DFT results

crystal  system  method  remark  result
aqueous-phase scission of the silicon–oxygen bond in Si(OSiH3)F2-OSiH3 (a molecular model for SiO2) by HF  6 added explicit waters, c(etchant) = 1 mol/L, along the associative path  r2SCAN-D4/SMD//B3LYP-D4  this method missed its lab check  activation free energy at 25 °C (largest rise from the reactants or any earlier minimum) 35.7 kJ/mol; log10 of the Eyring rate constant per bond (s⁻¹) at 25 °C and 1 M etchant 6.5
aqueous cleavage of the Si-N bond of Si(NH2)2F-NHSiH3 (a cluster model of silicon nitride) by acetic acid  3 added explicit waters, c(etchant) = 1 mol/L, along the associative path  ωB97M-V/SMD//B3LYP-D4  this method missed its lab check; probably overstates the barrier, as another protonated group would leave first; ωB97M-V's Si-N barriers are far below those from measured etch rates  activation free energy at 25 °C (largest rise from the reactants or any earlier minimum) 45.6 kJ/mol; log10 of the Eyring rate constant per bond (s⁻¹) at 25 °C and 1 M etchant 4.8
reaction of In(OH)2(H2O)–NHIn(OH)2(H2O) (model compound for InN) with HF and the H3O⁺ ion that cleaves the In–N linkage in water  1 M pre-complexed etchant, +3 explicit H2O, new metal-ligand bond forms first  ωB97M-V/C-PCM//B3LYP-D4  this method missed its lab check; the metal has fewer neighbors than in many solids, so may react far more easily than its film; the metal may hold too few waters; ωB97M-V's barriers on metals are below measured ones; forms with a further bridge, which can be much lower, were left out  activation free energy at 25 °C (largest rise from the reactants or any earlier minimum) 76.1 kJ/mol; decadic logarithm of the Eyring–Polanyi rate per bond in s⁻¹ at 25 °C with the pre-formed etchant complex at 1 mol dm⁻³ -0.5
hydrolysis of the Si–N bond in the silicon nitride cluster model Si(NHSiH3)2F-NHSiH3 by water in aqueous solution  associative reaction in pure water with 3 more waters included explicitly  PBE0-D3(BJ)/SMD//B3LYP-D4  this method missed its lab check; ωB97M-V's Si-N barriers are far below those from measured etch rates  activation free energy at 25 °C (largest rise from the reactants or any earlier minimum) 64.3 kJ/mol; log10 k (Eyring, per bond, k in s⁻¹, 25 °C, pure water) 1.5